Computed values

PBEsol predicts that SrTiF<sub>6</sub> (strontium fluorotitanate) [R-3, No. 148] has a lowest zone-centre optic mode frequency (negative when imaginary) of 17.47 1/cm, an ε<sub>∞</sub> (isotropic average) of 2.071, a n<sub>∞</sub> (orientational average) of 1.439 and a birefringence Δn (n<sub>e</sub> − n<sub>o</sub>) of 0.000. r²SCAN predicts that MgCu4Al [F-43m] has a lowest zone-centre optic mode frequency (negative when imaginary) of 79.35 1/cm. PBEsol gives the sodium magnesium tin selenide Na<sub>2</sub>MgSnSe<sub>4</sub> [I-4, No. 82] (under 1 GPa) (remark: doubtful: it relaxed to a cell whose proportions differ from the given one's by over 8%) a lowest zone-centre optic mode frequency (negative when imaginary) of 50.62 1/cm. PET-MAD-S 1.6 (machine-learned potential) predicts that Cu2Al3 [P-3m1] (+1% uniaxial strain along [11-20]) has a lowest zone-centre optic mode frequency (negative when imaginary) of 121.2 1/cm. PBEsol predicts that Li2InGaSe4 [I-4] (on the lattice of Li2InGaS4) has a lowest zone-centre optic mode frequency (negative when imaginary) of 40.11 1/cm. rVV10 predicts that Al<sub>4</sub>SeS<sub>3</sub> [Cm, No. 8] (same cell size and shape as Ga<sub>4</sub>SeS<sub>3</sub>) has a lowest zone-centre optic mode frequency (negative when imaginary) of 79.02 1/cm. r²SCAN gives intermetallic Nb<sub>8</sub>Ag [I4/mmm, No. 139] (+0.5% (001) biaxial strain) a lowest zone-centre optic mode frequency (negative when imaginary) of 102.3 1/cm. r²SCAN+D3(BJ) predicts that AlAsSnSe [P3m1, No. 156] has a lowest zone-centre optic mode frequency (negative when imaginary) of 55.11 1/cm.